DFT results

crystal  space group  case  functional  remark  result
a-Ga-Zn-O (cation ratio Ga:Zn = 1:5)  -  Zn atom (neighbours O at 1.98, 1.99, 2.03 and 2.04 Å; nearest metal Zn at 2.84 Å; 3.05 Å from the defect) at an O vacancy with one H 3.4 Å away (charge 0; as H on metal; the missing O was bonded to 1 Ga and 3 Zn; the metals nearest to the vacant site are Ga at 1.6 Å, Zn at 1.9 Å, Zn at 2.4 Å, Zn at 2.5 Å and Zn at 3.3 Å)  LAK on r2SCAN geometries  not checked against measurements; a learned potential made the glass; the structure isn't a minimum in HSE06; the isotropic part lacks core polarization; this form is never the stable one in HSE06  isotropic value of the ⁶⁷Zn hyperfine A tensor 7.2 MHz; smallest-magnitude principal component of the zinc-67 hyperfine interaction 6.5 MHz; principal ⁶⁷Zn hyperfine coupling constant of intermediate magnitude 6.7 MHz; largest-magnitude ⁶⁷Zn A-tensor principal component 8.4 MHz
Ni2Al3  P-3m1, no. 164  Be on the Al site, most stable of the symmetry-inequivalent sites  optB86b-vdW on r2SCAN geometries  not checked against measurements  solution energy of Be relative to bulk Be and bulk Al 0.90 eV
outward H diffusion step at the RhAl(110) surface terminated by Al and Rh  -  10.6 at./nm² of adsorbed H (8 per simulation cell), weakest-bound atom migrating from the deeper (2.15–4.3 Å) to the shallower (≤ 2.15 Å) subsurface region, most stable site in each, others as surface spectators  RPBE on rescaled rev-vdW-DF2 geometries  not checked against measurements; not the effective barrier, as the route passes a lower minimum that would trap the atom  energy of the saddle point relative to the starting site, without zero-point energy 0.20 eV
bare (001) surface of monoclinic HfO2  -  Cl atom (bonded to B) of intact adsorbed BCl3, adsorption density 0.95 nm⁻²  HSE06 ΔSCF on r2SCAN+rVV10 geometries  not checked against measurements; the surface is metastable, as it has a lower form; at best metastable, as a reacted form is lower; a bond of the surface opens  Cl 2p3/2 binding energy minus that of Cl bonded to B in gaseous BCl3 -1.93 eV
the reaction (CH3)2NNH2* → CH3N(CH2)NH2* + H* on Rh(111) precovered with 1.9 (Cp) per nm²  -  1.57 nm² cell  RPBE//rev-vdW-DF2  the reactant is unbound in this method, so this means little  Ea from the adsorbed reactant 0.92 eV
initially bare Co(0001), after adsorbing 14.3 Cl per nm²  -  reaction Cl(g) → Cl(surface), 0.63 nm² cell  r2SCAN+rVV10  this method missed its lab check; a rebuilt layer, which a real surface needn't reach  mean differential reaction energy over the range from zero to this coverage -3.19 eV
tetragonal SrTiO3  I4/mcm  Os on Ti's site, net spin 1 μB at charge -1 and 0 μB at charge -2  DD-r2SCAN  depends on the cell's size; may include a distortion of the host itself; such values missed their lab check  E_rel (q = -1, from the q = -2 geometry) 0.54 eV; S (q = -1, from the q = -2 geometry) 12; energy of the effective phonon mode at charge -1, 1D configuration coordinate for the -1/-2 transition 27 meV; E_rel (q = -2, from the q = -1 geometry) 0.55 eV; S (q = -2, from the q = -1 geometry) 12; energy of the effective phonon mode at charge -2, 1D configuration coordinate for the -1/-2 transition 26 meV
(V_O + H) near the interface of amorphous SiO2 with overlying orthorhombic HfO2(100)  -  in orthorhombic HfO2, 0.3 Å from interface 1  r²SCAN  one site in one model; the passivant doesn't stay bonded at the defect; its depth differs with its charge; the same calculation in HSE06 missed its lab check  Et − EV (+3/+1, o-HfO2) 2.58 eV